wurtzite Al0.67Sc0.33N(0001) thin-film capacitor with its top and bottom Mo(110) electrodes shorted together, 8 cation planes thick, ordered alloy with zigzag chains of the rarer cation, bcc Mo strained to fit the film, abrupt single-domain model, with Hf in place of all the outermost cations at its top interface, polarized toward the top interface, at the interface that the polarization points away from / r2SCAN+rVV10 (remark: not checked against measurements) / interfacial Sc–Mo contact density (Sc in the film, Mo in the electrode): 15.7 per nm² / minimum d(Sc–Mo) across the interface (film Sc, electrode Mo): 2.74 Å / average contact length d_avg from scandium in the film to molybdenum in the electrode: 3.28 Å